Calculated properties

KVS<sub>2</sub>O<sub>8</sub> in C2/m, neutral oxygen-site vacancy (v<sub>O</sub>) (site 1 of 3), 36 atoms per supercell, pure elements as reference
functional: r2SCAN+D3(BJ)
remark: doubtful: it includes the strain energy of another functional's geometry
formation energy: 3.10 eV

TiTaNbRu<sub>3</sub> in P4mm, neutral antisite niobium on the tantalum sublattice (Nb<sub>Ta</sub>), 24 atoms per supercell, pure elements as reference
functional: PBEsol
formation energy: 0.31 eV

La6NSe3S2 in C2/m, neutral S interstitial, 36-atom cell, from the pure elements
functional: r2SCAN
formation energy: -2.65 eV

NaC2O2 in P21/c, neutral Na vacancy, 40-atom cell, from the pure elements
functional: r2SCAN+D4
remark: doubtful: it includes the strain energy of another functional's geometry
formation energy: 4.02 eV